{"formula": "hydroxylated α-cristobalite SiO2(101) (single silanols, 4.9 OH/nm²)", "case": "band of the O-H stretch of weakly hydrogen-bonded OH bonded to Si (the highest in wavenumber of 3 such; one mode per cell) at the reacting site after the step O-H* + HfCp2Cl2 → O-Hf(C5H5)2Cl* + HCl, cell covering 1.6 square nanometres", "xc": "PBEsol", "remark": "such values missed their lab check in r2SCAN+rVV10; the product may have lower forms", "harmonic frequency [cm-1]": 3642}